Computed values

| formula | case | functional | remark | result |
|---|---|---|---|---|
| bare Ag(111) surface | ordered monolayer of the phosphonic acid C6H7O3P (R-PO(OH)2 → RPO3H* + ½ H2, R = phenyl), 4.63 molecules per nm², 2 per cell | BEEF-vdW on rev-vdW-DF2 geometries | not checked against measurements | per-molecule reaction energy ΔE_r (from the uncoated surface and gaseous reactant, ΔE_r < 0 favorable) -0.94 eV; work function of the bare surface 4.65 eV |
| bare tetragonal SrTiO3(001), SrO-ended | ordered monolayer of the thiol C12H26S (R-SH → RS* + H*, R = dodecyl, H* on a surface anion), 3.3 molecules per nm², 1 per cell | rev-vdW-DF2 | not checked against measurements | per-molecule reaction energy ΔE_r (from the uncoated surface and gaseous reactant, ΔE_r < 0 favorable) -2.22 eV; energy change per unit area on reaction of the gas with the uncoated surface (negative if energy is released) -7.3 eV/nm² |
| bare (100) surface of TiN | ordered monolayer of the carboxylic acid C8H8O2 (R-COOH → RCOO* + ½ H2, R = benzyl), 3.2 molecules per nm², 2 per cell | BEEF-vdW on rev-vdW-DF2 geometries | not checked against measurements | per-molecule reaction energy ΔE_r (from the uncoated surface and gaseous reactant, ΔE_r < 0 favorable) -2.37 eV; work function of the bare surface 3.15 eV |
| bare (100) surface of ZrN | ordered monolayer of the phosphonic acid C4H11O3P (R-PO(OH)2 → RPO3H* + ½ H2, R = butyl), 4.77 molecules per nm², 1 per cell | r²SCAN+rVV10 on rev-vdW-DF2 geometries | not checked against measurements | per-molecule reaction energy ΔE_r (from the uncoated surface and gaseous reactant, ΔE_r < 0 favorable) -4.46 eV; work function of the bare surface 2.28 eV |
| bare Co(0001) surface | ordered monolayer of the carboxylic acid C12H25NO2 (R-COOH → RCOO* + ½ H2, R = 11-aminoundecyl), 3.81 molecules per nm², 1 per cell | r²SCAN+rVV10 on rev-vdW-DF2 geometries | not checked against measurements | per-molecule reaction energy ΔE_r (from the uncoated surface and gaseous reactant, ΔE_r < 0 favorable) -2.05 eV; work function of the bare surface 5.12 eV |
| bare Al(111) surface | ordered monolayer of the carboxylic acid C5H10O2 (R-COOH → RCOO* + ½ H2, R = butyl), 4.84 molecules per nm², 1 per cell | BEEF-vdW on rev-vdW-DF2 geometries | not checked against measurements; a thicker slab binds a little more weakly | per-molecule reaction energy ΔE_r (from the uncoated surface and gaseous reactant, ΔE_r < 0 favorable) -1.86 eV |
| bare Ru(10-10) surface | ordered monolayer of the amine C12H27N (R-NH2 → RNH2*, R = dodecyl), 3.49 molecules per nm², 2 per cell | rev-vdW-DF2 | not checked against measurements | per-molecule reaction energy ΔE_r (from the uncoated surface and gaseous reactant, ΔE_r < 0 favorable) -2.25 eV; energy change per unit area on reaction of the gas with the uncoated surface (negative if energy is released) -7.9 eV/nm²; work function of the bare surface 5.04 eV |
| bare Ni(111) surface | ordered monolayer of the phosphonic acid C12H27O3P (R-PO(OH)2 → RPO3* + H2, R = dodecyl), 4.81 molecules per nm², 1 per cell | rev-vdW-DF2 | not checked against measurements | per-molecule reaction energy ΔE_r (from the uncoated surface and gaseous reactant, ΔE_r < 0 favorable) -1.63 eV; energy change per unit area on reaction of the gas with the uncoated surface (negative if energy is released) -7.8 eV/nm²; work function of the bare surface 5.38 eV |
| bare W(110) surface | ordered monolayer of the phosphonic acid C11H23O3P (R-PO(OH)2 → RPO3H* + ½ H2, R = undec-10-enyl), 4.72 molecules per nm², 1 per cell | optB88-vdW on rev-vdW-DF2 geometries | not checked against measurements | per-molecule reaction energy ΔE_r (from the uncoated surface and gaseous reactant, ΔE_r < 0 favorable) -4.14 eV |
| bare WC(0001), ending in W | ordered monolayer of the carboxylic acid C13H26O2 (R-COOH → RCOO* + ½ H2, R = dodecyl), 4.55 molecules per nm², 1 per cell | optB88-vdW on rev-vdW-DF2 geometries | not checked against measurements; a carboxylate has bent over, and binds through its carbon too | per-molecule reaction energy ΔE_r (from the uncoated surface and gaseous reactant, ΔE_r < 0 favorable) -3.37 eV |
| hydroxylated α-Al₂O₃(1-102) with terminal and bridging OH densities of 4.1 and 4.1 nm⁻² respectively | ordered monolayer of the silanetriol C4H12O3Si (O-H* + R-Si(OH)3 → O-Si(OH)2R* + H2O, R = butyl), 4.11 molecules per nm², 1 per cell | rev-vdW-DF2 | not checked against measurements; the silanes aren't cross-linked | per-molecule reaction energy ΔE_r (from the uncoated surface and gaseous reactant, ΔE_r < 0 favorable) -2.08 eV; energy change per unit area on reaction of the gas with the uncoated surface (negative if energy is released) -8.5 eV/nm² |
| wurtzite ZnO, clean (10-10) surface | ordered monolayer of the phosphonic acid C12H24F3O3P (R-PO(OH)2 → RPO3H* + H*, R = 12,12,12-trifluorododecyl, H* on a surface anion), 3.98 molecules per nm², 2 per cell | optB88-vdW on rev-vdW-DF2 geometries | not checked against measurements; protons moved, so the layer isn't quite the equation's product | per-molecule reaction energy ΔE_r (from the uncoated surface and gaseous reactant, ΔE_r < 0 favorable) -4.39 eV |